First-principles data

[r2SCAN] triclinic Ti2Ge3O10 [No. 1]: cohesive energy = 5.68 eV atom⁻¹